Simulation summary

Li₅Ni₄GaTi₂O₁₂ [C2, no. 5] was studied in harmonic phonons (r2SCAN, with PBEsol+U's Born charges), where its r2SCAN maximum zone-center phonon frequency without the nonanalytic correction equals 680 1/cm, its lowest zone-center optical phonon frequency from r2SCAN (imaginary modes shown as negative) equals 123 1/cm, its zero-point energy (ZPE) calculated with r2SCAN equals 67.7 meV per atom, its maximum phonon frequency (r2SCAN) equals 700 1/cm, its minimum r2SCAN phonon frequency at cell-doubling zone-boundary points (negative if imaginary) equals 66 1/cm and its volumetric heat capacity at 298 K in the harmonic approximation (r2SCAN) equals 3.64 MJ/(m³·K).
Ag₂CdSnSe₄ [Pmn2₁, no. 31] was studied in DFT-r2SCAN, where its mass density equals 5.65 g/cm^3, its signed distance to the hull of all other phases (positive above) equals -9 meV per atom and its cohesive energy (E_coh) equals 2.94 eV atom⁻¹. When Ag2CdSnSe4 (orthorhombic, Cmc21) is measured, the density is 5.821 g/cm³ (X-ray density).
Within DFT-HSE06, Be3PoTe2 [Cmc21] is found to have a calculated minimum vertical gap between the valence and conduction bands of 2.91 eV.
the CuB₃SeS₃ (001) surface [C2/m, no. 12] was studied in DFT-r2SCAN (remark: may be polar), where its surface energy γ equals 0.43 J m⁻².